Computed values

We ran TPSS on Nb2Mo2V3CrC4 (I4mm, tetragonal) (remark: doubtful: it includes the strain energy of another functional's geometry) and found that its energy relative to the composition-weighted average of NbMoCr2C2 and NbMoV2C2 in their P4mm forms is -14.04 meV per atom.